Computed values

Sr2LaFe2RuO9 (P-3m1); r2SCAN+rVV10 (remark: doubtful: it includes the strain energy of another functional's geometry); energy of formation: -2.44 eV per atom
In4AlAs4Sb (R3m); DFT (PBEsol); elastic constant C44: 22.64 GPa; Poisson's ratio (Hill average): 0.300; Vickers hardness (empirical estimate): 3.784 GPa; longitudinal speed of sound in a polycrystal: 4.060 km/s; transverse speed of sound in a polycrystal: 2.169 km/s; elastic Debye temperature: 236.7 K
LiCa2AgBr6 (R3); DFT (PBEsol); energy of formation: -1.71 eV per atom
CuNi5 (P4/mmm, #123), on the lattice of Ni5Ag; r2SCAN meta-GGA; mean distance to the nearest neighbour: 2.512 Å; mean distance from the Cu site to its 12 nearest neighbours: 2.580 Å
MgZrF6 (Fm-3m); r2SCAN0; computed band gap: 10.46 eV
AgCsF2 (R-3m, #166), on the lattice of RbAgF2; DFT (PBEsol); static permittivity: 4.0
LiSiNO (Pmmn, #59); DFT (PBEsol); lowest optical phonon at the zone centre (negative if imaginary): 230.8 cm⁻¹; mean electronic relative permittivity: 4.138; long-wavelength refractive index (mean over directions): 2.034
CrBaSO (P2_1/m, #11); EV93; density of states within about 0.4 eV of the Fermi level: 0.610 states/eV per atom; largest spin moment on one atom: 2.819 μB